Computed values

hexagonal intermetallic MgCdCu3Ga [No. 186] was studied in r²SCAN, where its bulk modulus B equals 107 GPa. CaMgAuSi2 [I-4m2] (on the lattice of SrMgAuSi2) was studied in MACE-MPA-0 (machine-learned potential), where its bulk modulus B equals 52 GPa. monoclinic KrF3 [No. 14] was studied in rVV10, where its bulk modulus B equals 16 GPa. Within PET-OMat-S+D3(BJ) (machine-learned potential), MgMn2Zn3S2Se4 [Cm] is found to have a bulk modulus B of 60 GPa. orthorhombic intermetallic TaAu2 [No. 71] was studied in PET-OMat-S (machine-learned potential), where its bulk modulus B equals 187 GPa. cubic intermetallic TiCo4Ni [No. 216] was studied in GGA-PBEsol, where its bulk modulus B equals 200 GPa. Within HSE12, V2Mn4GeSi [P4/mmm] is found to have a bulk modulus B of 270 GPa. Within HSE, rhombohedral Lu2SiSe [No. 166] is found to have a bulk modulus B of 70 GPa. hexagonal Zr4HgC2Bi [No. 187] was studied in MACE-MPA-0 (machine-learned potential), where its bulk modulus B equals 124 GPa. cubic K2HfPoO6 [No. 225] was studied in r²SCAN, where its bulk modulus B equals 154 GPa. Within SevenNet-l3i5 (machine-learned potential), D03 Fe3Ga [Fm-3m] is found to have a bulk modulus B of 142 GPa. trigonal Mg3Be3Se5Te [No. 156] was studied in PET-OMat-S+D3(BJ) (machine-learned potential), where its bulk modulus B equals 57 GPa. tetragonal intermetallic V2NbCu3 [No. 123] was studied in SevenNet-0 (machine-learned potential), where its bulk modulus B equals 140 GPa. orthorhombic Na2CdSiSeS3 [No. 36] was studied in PET-OMat-S (machine-learned potential), where its bulk modulus B equals 26 GPa. orthorhombic hafnium tantalum nitride (Hf3Ta5N8) [No. 38] was studied in GGA-PBEsol, where its bulk modulus B equals 328 GPa. Within MACE-MPA-0 (machine-learned potential), rhombohedral lanthanum copper nitride (LaCuN3) [No. 166] is found to have a bulk modulus B of 157 GPa. monoclinic intermetallic Ni5Sn [No. 12] was studied in MACE-MPA-0 (machine-learned potential), where its bulk modulus B equals 172 GPa. cubic K2ZrPoO6 [No. 225] was studied in r²SCAN, where its bulk modulus B equals 148 GPa. trigonal barium manganese fluoride (BaMn2F6) [No. 162] was studied in GGA-PBEsol, where its bulk modulus B equals 60 GPa. Fe2Co7Ni3 [Cm] was studied in SevenNet-0 (machine-learned potential), where its bulk modulus B equals 162 GPa. Within GGA-PBEsol, KPbF3 [Pm-3m] is found to have a bulk modulus B of 45 GPa. Within PET-MAD-S 1.6+D3(BJ) (machine-learned potential), rhombohedral sodium zinc arsenide (Na4ZnAs2) [No. 166] is found to have a bulk modulus B of 24 GPa. Within GGA-PBEsol, hexagonal zirconium iron antimonide (ZrFe2Sb) [No. 194] (remark: not the ground state) is found to have a bulk modulus B of 156 GPa. Within GGA-PBEsol, cubic barium zirconium tantalum oxide (Ba2ZrTaO6) [No. 225] is found to have a bulk modulus B of 178 GPa.